{"formula": "ZnCl2", "sg": "R-3m", "case": "at 1 GPa", "xc": "HSE06@PBE", "theoretical E_gap [eV]": 5.68}